DFT results

At the r²SCAN level, ordered Ba0.5Sr0.5 in P-3m1, No. 164 shows an energy of formation of 0.03 eV/atom.